Be16Hg16Te31Se [C2] by HSEsol → theoretical band gap including spin-orbit coupling 1.51 eV, volumetric mass density 7.12 g cm⁻³, formation energy ΔE_cp relative to the most competing phases 25 meV/atom
tungsten molybdenum fluoride (WMo7F48) [Im-3m] by HSE06+D3 → theoretical band gap including spin-orbit coupling 6.23 eV, volumetric mass density 2.84 g cm⁻³, formation energy ΔE_cp relative to the most competing phases 24 meV/atom
magnesium mercury zinc telluride (Mg3HgZn12Te16) [I-4m2] by HSEsol → theoretical band gap including spin-orbit coupling 1.80 eV, volumetric mass density 5.51 g cm⁻³, formation energy ΔE_cp relative to the most competing phases 10 meV/atom
Al8SbP7 [F-43m] by HSE06 → theoretical band gap including spin-orbit coupling 1.35 eV